{"formula": "PtSnHfSe6", "sg": "P3m1, trigonal", "case": "point defect V_Hf^{0}, supercell size: 36 atoms", "xc": "r²SCAN+D3(BJ)", "mean outward shift of the defect site's first shell of neighbours [Å]": -0.008, "largest shift of a host atom [Å]": 0.225}
{"formula": "andalusite (Al2SiO5)", "case": "point defect V_O^{0} (site 1 of 4), supercell size: 32 atoms", "xc": "r2SCAN", "remark": "doubtful: the result may have an error that comes from the set-up or the analysis", "mean outward shift of the defect site's first shell of neighbours [Å]": -0.133}